Simulation summary

crystal  case  theory  remark  log10 D (cm²/s) at 100 °C, E_F at the CBM, with trapping in charge state 0  log10 D (cm²/s) at 200 °C, E_F at the CBM, with trapping in charge state 0  log10 D (cm²/s) at 300 °C, E_F at the CBM, with trapping in charge state 0  log10 D (cm²/s) at 400 °C, E_F at the CBM, with trapping in charge state 0
oxygen vacancy in amorphous gallium–zinc oxide (Ga:Zn atomic ratio 1:5)  150-atom sample no. 7  HISS + transition-state theory with r2SCAN prefactors  a learned potential made the glass; not checked against measurements; corrected for the glass's own relaxation  -27.1  -21.7  -18.2  -15.7